## Cu6Ge [R-3m]
PET-MAD-S 1.6 (machine-learned potential) results
mean atomic volume: 12.0 A^3/atom

## hexagonal LaSi₄C₄ [#187]
r²SCAN results
mean atomic volume: 18.4 A^3/atom

## cubic NbMnRhAl [#216]
r²SCAN+rVV10 results
mean atomic volume: 13.9 A^3/atom

## orthorhombic NaMg₂InSe₄ [#39]
r²SCAN results
mean atomic volume: 28.2 A^3/atom

## rhombohedral Na₃LaCl₆ [#146]
r²SCAN results
mean atomic volume: 27.4 A^3/atom

## trigonal Ba₃FeTa₂O₉ [#164], ε_biax = -1.5% in the (0001) plane
GGA-PBEsol results
mean atomic volume: 13.2 A^3/atom

## rhombohedral Cs₃TlF₄ [#160]
HSE results
mean atomic volume: 27.4 A^3/atom

## trigonal MnSeTe [#156]
DFT-LDA results
remark: doubtful
mean atomic volume: 20.2 A^3/atom